formula & symmetry & system & method & remark & result \\
\hline
cubic aluminum & Fm$\bar{3}$m & substitutional-interstitial Ti-H pair (Ti on the Al site), 108-site supercell, 1.79 Å apart, sharing 4 host neighbours, H beside 5 Al & PBEsol on rescaled r2SCAN geometries & not checked against measurements & binding energy (positive if they attract) 0.359 eV \\
fivefold site of ScF$_{3}$(100) & - & reaction Sc(DME)* + 3 F* → Sc vacancy + ScF3(DME)(g) (DME = 1,2-dimethoxyethane) at a top Sc atom (originally bonded to 5 F), 1.62 nm² cell & ωB97M-V//r2SCAN+rVV10 & not checked against measurements; includes a rearrangement of the surface; the vacancy's form may be peculiar to r2SCAN+rVV10 & desorption energy of the etch product 5.78 eV \\
alpha-Al2O3 & R-3c & N on O's site next to a vacancy of O, net spin 0 μB at charge +3 and 1 μB at charge +2, in a metastable form at charge +2 & r²SCAN & it has rearranged away from the named sites; one vibration describes it poorly; from an extrapolated curve; such values missed their lab check & Huang Rhys factor (charge +3, from the geometry of charge +2) 43 \\
amorphous In-Zn oxide (In:Zn = 5:1) & - & In atom (bonded to 5 O; 3.35 Å from the defect) at interstitial H (charge -1; as H on metal; nearest metals In at 1.8 Å, In at 2.1 Å, In at 2.8 Å, In at 3.1 Å and In at 3.2 Å) & HSE06 on r2SCAN geometries & such values missed their lab check, which had only other elements; a learned potential made the glass; usually not the lowest form at this charge & quadrupole coupling C_Q of ¹¹⁵In -125 MHz \\
amorphous oxide of In and Zn in the atomic ratio 2:1 & - & In atom (bonded to 4 O; 3.61 Å from the defect) at an O vacancy holding one H (charge +1; as H on metal; the missing O was bonded to 3 In and 1 Zn; nearest metals In at 2.1 Å, In at 2.2 Å, In at 2.5 Å, Zn at 2.7 Å and In at 3.6 Å) & r²SCAN & not checked against measurements; a learned potential made the glass; includes a lasting rearrangement of the glass; without the cell's charged background, about 0.2 eV higher per unit of positive charge; with the core hole its sign may differ & initial-state In 1s binding-energy shift (relative to its element's mean in the defect-free film) 0.23 eV; initial-state In 1s binding-energy shift (relative to the same atom without the defect) -0.03 eV \\
the reaction MoCl5* + Si* → MoCl4* + SiCl* on Si-terminated Mo3Si(110) precovered with 8.9 Si per nm² & - & 1.35 nm² cell & harmonic transition-state theory on RPBE//rev-vdW-DF2 & it may split as it lands; may be too fast, as any rise to the separated fragments isn't counted & log10 of the forward rate constant in s⁻¹ (200 °C, per site at unit coverages) 5.0; log10 of the forward rate constant in s⁻¹ (300 °C, per site at unit coverages) 6.4; log10 of the forward rate constant in s⁻¹ (400 °C, per site at unit coverages) 7.4 \\
one vanadium atom on free-standing graphene with a six-atom hole (one ring) whose 6 rim atoms each carry one fluorine atom & - & where it lands, in a periodic sheet of 72 atoms & r2SCAN+rVV10 & - & work function (on the atom's side) 3.68 eV \\
amorphous In-Ga-Zn-O (In:Ga:Zn = 2:1:3) & - & In atom (bonded to 6 O; 3.95 Å from the defect) at an O vacancy holding one H (charge +1; as H on metal; the missing O was bonded to 2 In and 2 Zn; nearest metals Zn at 2.0 Å, In at 2.1 Å, In at 2.4 Å, Zn at 2.5 Å and Zn at 3.5 Å) & r²SCAN & not checked against measurements; a learned potential made the glass; without the cell's charged background, about 0.2 eV higher per unit of positive charge; with the core hole its sign may differ & initial-state In 1s binding-energy shift (relative to its element's mean in the defect-free film) -0.06 eV; initial-state In 1s binding-energy shift (relative to the same atom without the defect) 0.02 eV \\
amorphous InGaZnO$_{4}$ slab bearing 6.9 OH per square nanometer of surface & - & band of the twist of CH2 bonded to C and N (mixed with the rock of CH3 bonded to C; the lower in wavenumber of 2 such; one mode per cell) at the reacting site before the step O-SiH2(NEt2)* + H2O → O-SiH2(OH)* + HNEt2 (earlier: SiH2(NEt2)2 binds at O-H and loses NEt2 as HNEt2), 1.2 nm² cell & r2SCAN+rVV10 & such values missed their lab check in r2SCAN+rVV10; one small patch, and a learned potential made the glass & harmonic wavenumber 1318 cm-1 \\
Al vacancy near the interface of pseudomorphic Al$_{0.5}$Ga$_{0.5}$N on GaN(0001) & - & 1.6 Å into the Al0.5Ga0.5N from interface 1, the Ga face, (0001), of GaN against Al0.5Ga0.5N, at a site bonded to 4 N & HSE06 & one site in one model; the defect moves or rebonds away from this site & net spin moment (charge state +2) 1 μB; shortest distance across the vacancy, N-N (charge state +2) 1.42 Å; largest Hirshfeld spin of one atom, on N (charge state +2) 0.58 μB \\
unsupported 8-cation-layer (101) slab cleaved from ferroelectric o-ZrO$_{2}$ (Pca21) & - & polar axis c, with 3 NH3 taken up on each face per 37 Å² cell & r2SCAN+rVV10 & not checked against measurements; includes the effect of the field from its faces' net charge; the bare film is only metastable; it may have no barrier to the lower form; only metastable & energy change from the bare film (per NH3 taken up, negative if favorable) -1.165 eV \\
intact Si–O bond close to the SiO$_{2}$/polar-face GaN interface & - & 1.3 Å into the amorphous SiO2 from interface 1, the Ga face, (0001), of GaN against SiO2, total charge 0, reaction: among the atoms of Si-O + HCl, a step that breaks O-H and forms O-H & HISS & one path at one site in one model; a more direct path may be much lower; not checked against measurements & energy of the transition state relative to the neutral site alone and HCl in the gas -0.02 eV \\
amorphous SiO$_{2}$ slab bearing 4.1 OH per square nanometer of surface & - & band of the antisymmetric Si-C stretch of CH3 bonded to Si (mixed with the skeletal bend at Si bonded to two C and two O; rock of CH3 bonded to Si; one mode per cell) at the reacting site after the step O-H* + SiMe3(OEt) → O-SiMe2(OEt)* + CH4, 1.5 nm² cell & GGA-PBEsol & such values missed their lab check in r2SCAN+rVV10; one small patch, and a learned potential made the glass; the product may have lower forms & harmonic wavenumber 802 cm-1 \\
hydrogen loss from adsorbed CH$_{3}$CNCH$_{3}$ (CH$_{3}$CNCH$_{3}$* → CH$_{3}$CNCH$_{2}$* + H*) on the Ni/Si-terminated NiSi(010) slab with bulk axes b < a < c & - & - & optB88-vdW//rev-vdW-DF2 & not checked against measurements & reaction energy (each species adsorbed separately) 0.23 eV \\
cubic ruthenium monosilicide & Pm$\bar{3}$m & solute Mo atoms, rich limits set by the pure elements or spontaneous vacancies, ignoring other compounds & PBEsol on r2SCAN geometries & not checked against measurements; this route is in doubt & equilibrium activation energy of diffusion as an interstitial, from its most stable site (Ru-rich) 8.89 eV; equilibrium activation energy of diffusion as an interstitial, from its most stable site (Si-rich) 9.81 eV \\
beta-silicon nitride & - & P at the Si position neighboring a N monovacancy, on the N site with 3 Si neighbours at a mean 1.74 Å, net spin 0 μB at charge +2 and 1 μB at charge +1 & HSE06 & one charge is never the lowest (negative U); one vibration describes it poorly; such barriers missed their lab check, and real ones can be far lower & Marcus capture barrier (electron capture at charge +2) 0.90 eV; classical capture barrier from the configuration-coordinate curves (hole capture at charge +1) 0.00 eV; Marcus capture barrier (hole capture at charge +1) 0.05 eV \\
clean Cu(100) surface & - & surface Cu atom (bonded to 8 Cu, and to C of the adsorbate; 0.1 Å above the adsorbate-free surface's top heavy atom; one of 2 alike) beside the adsorbed product of the step ZnEt2 → ZnEt* + Et*, coverage 0.99 per nm² & r2SCAN on r2SCAN+rVV10 geometries & the product may have lower forms & Bader charge of Cu (ground state) 0.15 e; Bader charge of Cu (with the core hole, counting its charge) 0.64 e \\
amorphous In-Ga-Zn-O (In:Ga:Zn = 10:1:1) & - & O atom (of those within 4 Å) whose 1s level changes most at an O vacancy holding two H (charge 0) & HSE06 on r2SCAN geometries & such values missed their lab check; a learned potential made the glass; some sites include a lasting rearrangement of the glass & size of the quadrupole coupling C_Q of ¹⁷O (mean over 7 sites) 3.42 MHz; size of the quadrupole coupling C_Q of ¹⁷O (lowest of 7 sites) 1.90 MHz; size of the quadrupole coupling C_Q of ¹⁷O (highest of 7 sites) 6.52 MHz; scatter (1σ) of the size of the quadrupole coupling C_Q of ¹⁷O (over 7 sites) 1.79 MHz \\
bare Pt(111) surface & - & ordered monolayer of the sulfonic acid C6H6O3S (R-SO3H → RSO3* + ½ H2, R = phenyl), 5 molecules per nm², 2 per cell & optB88-vdW on rev-vdW-DF2 geometries & this kind of calculation missed its lab check; such changes were mostly too negative; noisy by about 0.05 eV; includes a rearrangement of the surface & change in work function on coating -2.93 eV \\
S-for-O substituted monoclinic HfO$_{2}$($\bar{1}$11) at 0.8 atoms/nm², from an initially bare slab & - & recoil ejection of S from the surface, kick along the outward normal to the S atom, which has 3 S-Hf bonds to the surface and is outermost, 1.31 nm² cell at 0 K & RPBE on r2SCAN geometries & not checked against measurements & frozen-atom removal energy (to take neutral S far away with every atom frozen) 7.16 eV \\
C replacing O, plus added H, near the interface of an amorphous Al$_{2}$O$_{3}$ layer on amorphous InGaZnO$_{4}$ & - & 0.1 Å into the amorphous InGaZnO4 from interface 2 & HSE06 & one site in one model; the passivant doesn't stay bonded at the defect; its depth differs with its charge & net spin moment (charge state +1) 0.00 μB \\
cubic gallium(III) phosphide & - & Si at the Ga position neighboring the H interstitial, charge +1, spin 1/2, about C3v symmetry, nucleus: Ga with 4 P at 2.34 to 2.35 Å, 2.34 Å from the atom with the most spin, mean of 3 alike & r2SCAN on HSE06 geometries & this charge is never the stable one; the isotropic part lacks core polarization; in a test radical the isotropic part was over 25% off the all-electron value & isotropic ⁶⁹Ga hyperfine coupling a -28.3 MHz; axial ⁶⁹Ga hyperfine coupling b (A∥ = a + 2b) -2.13 MHz \\
(110) CaTiO$_{3}$/CaHfO$_{3}$ perovskite SL & - & 1 and 1 cation planes in turn, stress-free, space group P21/c, pseudocubic axes a ≤ b & PBEsol on r2SCAN+rVV10 geometries & not checked against measurements & mean Born effective charge of Ti along a 5.92 e; mean Born effective charge of Ti along b 5.75 e; mean Born effective charge of Ti along c 5.26 e; mean Born effective charge of O along a -2.83 e; mean Born effective charge of O along b -2.80 e; mean Born effective charge of O along c -2.61 e \\
polar Pca2_1 Hf$_{0.5}$Zr$_{0.5}$O$_{2}$(001) slab between the Ti faces of two TiN(111) electrodes shorted together & - & 8 cation planes thick, ordered alloy, rock-salt TiN strained to fit the film, abrupt single-domain model, polarization counted from cubic fluorite, with Pt in place of the metal of the electrode's first plane at its top interface, polarized toward the top interface & LDA on r2SCAN+rVV10 geometries & not checked against measurements; an electrode reconstructed; the reference film became distorted at an interface & shift of the top interface's electron barrier from the unmodified interface's 2.15 eV \\